Calculated properties

We ran ωB97M-V//PBE0-D3(BJ) on the gas-phase reaction Sb(NEt2)3 → Sb(NHEt)(NEt2)2 + C2H4 (remark: not checked against measurements) and found that its one-step activation enthalpy at 298 K is 260.9 kJ/mol, its single-step Gibbs free energy barrier at 298 K and 1 bar is 262 kJ/mol, its single-step Gibbs free energy barrier at 500 K and 1 bar is 262 kJ/mol and its single-step Gibbs free energy barrier at 700 K and 1 bar is 262 kJ/mol.
We ran PBE0-D3(BJ) on the gas-phase reaction Al(MeCp)(CH3)2 → AlH(CH3)2 + cyclo[C(CH2)CHCHCHCH] (remark: the same calculation in ωB97M-V missed its lab check on main-group barriers; the saddle lies below the separated products; a bond opens before this saddle, over an unknown barrier) and found that its ΔH‡(298 K), single step is 181.0 kJ/mol and its Eyring activation entropy at 298 K and 1 bar (single step) is -14 J/(mol K).
We ran ωB97M(2)//PBE0-D3(BJ) on the gas-phase reaction Al(OMe)3 + NH3 → Al(NH2)(OMe)2 + MeOH (remark: not checked against measurements; the saddle lies below the separated products; the reactants first form a complex; the barrier from the reactants' complex may be much higher) and found that its one-step activation enthalpy at 298 K relative to the separated reactants is -27.8 kJ/mol.
When the gas-phase reaction ZrCp2(OiPr)2 → ZrCp2(OH)(OiPr) + propene is calculated with PBE0-D3(BJ) (remark: not checked against measurements), the one-step activation enthalpy at 298 K is 256.4 kJ/mol and the entropy change from reactants to transition state at 298 K and 1 bar, one step is 10 J/(mol K).
We ran ωB97M-V//ωB97X-D3(BJ) on the gas-phase insertion WH2Cp2 + SiH2 → WH(SiH3)Cp2 (remark: this method missed its lab check on activation energies) and found that its Δ‡H at 298 K (singlet PES, referenced to separated reactants) is -62.1 kJ/mol.
We ran CCSD(T)//ωB97X-D3(BJ) on the metathesis reaction MoO2Cl2 + Si2H6 → MoH(O)2Cl + SiH3SiH2Cl in the gas phase (remark: not checked against measurements; its basis overbinds saddles with such heavy atoms, so the barrier is probably too low) and found that its Δ‡H at 298 K (singlet PES, referenced to separated reactants) is 107.2 kJ/mol.
We ran CCSD(T)//PBE0-D3(BJ) on the gas-phase reaction BH2(OtBu) → BH2(OH) + Me2C=CH2 (remark: not checked against measurements) and found that its one-step activation enthalpy at 298 K is 242.0 kJ/mol.
When the homogeneous gas-phase addition reaction Rh(acac)(1,5-COD) + Si2H6 → Rh(SiH3)2(acac)(1,5-COD) (acac: acetylacetonate, cod: 1,5-cyclooctadiene) is calculated with r2SCAN-D4//ωB97X-D3(BJ) (remark: the same calculation in ωB97M-V missed its lab check on activation energies), the Δ‡H at 298 K (singlet PES, referenced to separated reactants) is 42.1 kJ/mol.
When the gas-phase reaction WO2(OiPr)2 → WO2H(OiPr) + Me2CO is calculated with r2SCAN-D4//PBE0-D3(BJ) (remark: not checked against measurements; the saddle lies below the separated products), the one-step activation enthalpy at 298 K is 173.8 kJ/mol.
We ran ωB97M(2)//PBE0-D3(BJ) on the gas-phase reaction MoCp(allyl)(CO)2 + H2 → Mo(allyl)H(CO)2 + CpH (remark: not checked against measurements; the saddle lies below the separated products; oxidative addition wasn't searched) and found that its one-step activation enthalpy at 298 K relative to the separated reactants is 252.5 kJ/mol.
We ran ωB97M-V//ωB97X-D3(BJ) on the gas-phase conversion of InCl3 to In(SiH3)Cl2 via silylation by Si2H6 with release of SiH3Cl (remark: not checked against measurements) and found that its Δ‡H at 298 K (singlet PES, referenced to separated reactants) is 101.1 kJ/mol.
When the gas-phase silylation InCl3 + SiHCl3 → In(SiCl3)Cl2 + HCl is calculated with PW6B95-D3(BJ)//ωB97X-D3(BJ) (remark: not checked against measurements), the Δ‡H at 298 K (singlet PES, referenced to separated reactants) is 142.5 kJ/mol.
We ran ωB97M-V//ωB97X-D3(BJ) on the gas-phase protolysis Ru(C2H5)Cp(CO)2 + HI → Ru(C2H5)I(CO)2 + CpH (remark: this method missed its lab check on activation energies) and found that its Δ‡H at 298 K (singlet PES, referenced to separated reactants) is 112.5 kJ/mol.
We ran PBE0-D3(BJ)//ωB97X-D3(BJ) on the gas-phase oxidative addition Ru(C2H5)Cp(CO) + HI → RuH(C2H5)CpI(CO) (remark: the same calculation in ωB97M-V missed its lab check on activation energies) and found that its Δ‡H at 298 K (singlet PES, referenced to separated reactants) is 14.2 kJ/mol.
When the gas-phase reaction H2O + cyclo[CH2SiH2CH2SiH2] → CH3SiH2CH2SiH2OH (second reactant: a molecular model of a carbosilane ring of two Si; surface modeled: a low-k organosilicate) is calculated with PW6B95-D3(BJ)//ωB97X-D3(BJ) (remark: not checked against measurements), the Δ‡H at 298 K (singlet PES, referenced to separated reactants) is 126.7 kJ/mol.
When the gas-phase reaction W(OiPr)6 + NH3 → W(NH2)(OiPr)5 + iPrOH is calculated with PBE0-D3(BJ) (remark: not checked against measurements; the barrier from the reactants' complex may be much higher), the one-step activation enthalpy at 298 K relative to the separated reactants is 114.1 kJ/mol and the activation entropy ΔS‡ at 298 K and 1 bar, elementary step, referenced to the isolated reactants is -165 J/(mol K).
We ran CCSD(T)//PBE0-D3(BJ) on the gas-phase reaction PH2(OH) → PH + H2O (remark: not checked against measurements; the products need a change of spin) and found that its one-step activation enthalpy at 298 K is 271.8 kJ/mol.
When the gas-phase oxidative addition Ir(EtCp) + H2O → IrH(EtCp)(OH) is calculated with CCSD(T)//ωB97X-D3(BJ) (remark: the same calculation in ωB97M-V missed its lab check on activation energies; strong spin-orbit coupling is left out; its basis overbinds saddles with such heavy atoms, so the barrier is probably too low), the Δ‡H at 298 K (singlet PES, referenced to separated reactants) is -76.3 kJ/mol.
When the gas-phase abstraction VCl4 + H → VCl3 + HCl is calculated with CCSD(T)//ωB97X-D3(BJ) (remark: the same calculation in ωB97M-V missed its lab check on activation energies; its basis overbinds saddles with such heavy atoms, so the barrier is probably too low), the activation enthalpy ΔH‡ at 298 K for the triplet pathway from isolated reactants is 13.2 kJ/mol.
When the gas-phase reaction SbH2(NHMe) → SbH3 + HN=CH2 is calculated with r2SCAN-D4//PBE0-D3(BJ) (remark: not checked against measurements), the one-step activation enthalpy at 298 K is 282.9 kJ/mol.
We ran CCSD(T)//PBE0-D3(BJ) on the gas-phase reaction SiH2I2 + H2O → SiHI2(OH) + H2 (remark: not checked against measurements; the barrier from the reactants' complex may be much higher) and found that its one-step activation enthalpy at 298 K relative to the separated reactants is 143.8 kJ/mol.
We ran PW6B95-D3(BJ)//ωB97X-D3(BJ) on the gas-phase abstraction Ru(C6H6)(chd) + CH3 → Ru(cyclo[CH2CHCHCHCHCH])(C6H6) + CH4 (chd: 1,3-cyclohexadiene) (remark: the same calculation in ωB97M-V missed its lab check on activation energies) and found that its ΔH‡(298 K) relative to separated reactants on the doublet surface is 22.2 kJ/mol.
When the gas-phase insertion pathway from SiH2Cl2 + SiF2 to SiH2ClSiClF2 is calculated with r2SCAN-D4//ωB97X-D3(BJ) (remark: the same calculation in ωB97M-V missed its lab check on activation energies), the Δ‡H at 298 K (singlet PES, referenced to separated reactants) is 29.9 kJ/mol.
When the gas-phase H-atom attack on Ni(dmap)2 that leaves Ni(CH3N(CH3)CHCH(CH3)O)(dmap) and releases H2 (dmap: 1-dimethylamino-2-propoxide) is calculated with r2SCAN-D4//ωB97X-D3(BJ) (remark: the same calculation in ωB97M-V missed its lab check on activation energies; spin-contaminated), the ΔH‡(298 K) relative to separated reactants on the doublet surface is -6.3 kJ/mol.
We ran CCSD(T)//ωB97X-D3(BJ) on the metathesis reaction MoO2Br2 + SiCl4 → MoO2BrCl + SiBrCl3 in the gas phase (remark: not checked against measurements; its basis overbinds saddles with such heavy atoms, so the barrier is probably too low) and found that its Δ‡H at 298 K (singlet PES, referenced to separated reactants) is 126.6 kJ/mol.
When the gas-phase reaction Sn(NEt2)4 → Sn(NHEt)(NEt2)3 + C2H4 is calculated with ωB97M-V//PBE0-D3(BJ) (remark: not checked against measurements), the one-step activation enthalpy at 298 K is 262.2 kJ/mol, the single-step Gibbs free energy barrier at 298 K and 1 bar is 262 kJ/mol, the single-step Gibbs free energy barrier at 500 K and 1 bar is 262 kJ/mol and the single-step Gibbs free energy barrier at 700 K and 1 bar is 261 kJ/mol.
We ran PBE0-D3(BJ) on the gas-phase reaction CH2F2 → CHF + HF (remark: the same calculation in ωB97M-V missed its lab check on main-group barriers; the saddle lies below the separated products) and found that its ΔH‡(298 K), single step is 328.0 kJ/mol and its Eyring activation entropy at 298 K and 1 bar (single step) is 25 J/(mol K).
We ran PBE0-D3(BJ) on the gas-phase reaction BiH2(NHMe) → BiH3 + HN=CH2 (remark: not checked against measurements) and found that its one-step activation enthalpy at 298 K is 277.5 kJ/mol and its entropy change from reactants to transition state at 298 K and 1 bar, one step is -6 J/(mol K).
We ran ωB97M-V//ωB97X-D3(BJ) on the gas-phase silylation CoCp2 + SiH4 → Co(SiH3)Cp + CpH (remark: not checked against measurements; the saddle lies below the separated products; part of the path wasn't followed, so the barrier may be higher) and found that its ΔH‡(298 K) relative to separated reactants on the doublet surface is 132.0 kJ/mol.
When the gas-phase reaction Ta(NtBu)(NMe2)3 → Ta(NtBu)H(NMe2)2 + MeN=CH2 is calculated with PBE0-D3(BJ) (remark: not checked against measurements; the saddle lies below the separated products), the one-step activation enthalpy at 298 K is 189.4 kJ/mol and the entropy change from reactants to transition state at 298 K and 1 bar, one step is -11 J/(mol K).
When the gas-phase formation of AlH(CH3)Cl and CH4 from AlH(CH3)2 and HCl by protonolysis is calculated with r2SCAN-D4//ωB97X-D3(BJ) (remark: the same calculation in ωB97M-V missed its lab check on activation energies), the Δ‡H at 298 K (singlet PES, referenced to separated reactants) is -21.6 kJ/mol.
When the oxidative addition reaction Mo(CO)5 + CH3CH2I → Mo(C2H5)I(CO)5 in the gas phase is calculated with r2SCAN-D4//ωB97X-D3(BJ) (remark: the same calculation in ωB97M-V missed its lab check on activation energies; backside and radical paths weren't searched), the Δ‡H at 298 K (singlet PES, referenced to separated reactants) is 51.4 kJ/mol.